B27 TiSi, (010)-oriented surface, 9.1 Å thin film
functional: GGA-PBE
⟨dNN⟩: 2.460 Å
separation of the film's two opposite outermost atomic planes: 7.501 Å
minimum distance between any two atoms: 2.381 Å

NiB in No. 63, (100)-oriented surface, 8.7 Å thin film
functional: GGA-PBEsol
⟨dNN⟩: 1.898 Å
separation of the film's two opposite outermost atomic planes: 7.395 Å
minimum distance between any two atoms: 1.590 Å

tetragonal rutile VO2, (001)-oriented surface, 7.0 Å thin film
functional: GGA-PBEsol
⟨dNN⟩: 1.822 Å
separation of the film's two opposite outermost atomic planes: 5.597 Å
minimum distance between any two atoms: 1.761 Å

hcp Ru in No. 194, (10-10)-oriented surface, 18.8 Å thin film
functional: GGA-PBE
⟨dNN⟩: 2.646 Å
separation of the film's two opposite outermost atomic planes: 17.08 Å
minimum distance between any two atoms: 2.618 Å

Ga2Al3 in Immm, (010) surface, 10.3 Å film
functional: GGA-PBEsol
⟨dNN⟩: 2.800 Å
separation of the film's two opposite outermost atomic planes: 8.521 Å
minimum distance between any two atoms: 2.772 Å

LaNi2Si2 in I4/mmm, (100) surface, 6.1 Å film
functional: GGA-PBEsol
⟨dNN⟩: 2.408 Å
separation of the film's two opposite outermost atomic planes: 4.219 Å
minimum distance between any two atoms: 2.208 Å

VHfSi4 in No. 38, (010)-oriented surface, 5.4 Å thin film
functional: GGA-PBE
⟨dNN⟩: 2.497 Å
separation of the film's two opposite outermost atomic planes: 3.985 Å
minimum distance between any two atoms: 2.379 Å

Hg5Se2Te3 in Imm2, (100) surface, 6.9 Å film
functional: GGA-PBE
⟨dNN⟩: 2.725 Å
separation of the film's two opposite outermost atomic planes: 5.067 Å
minimum distance between any two atoms: 2.642 Å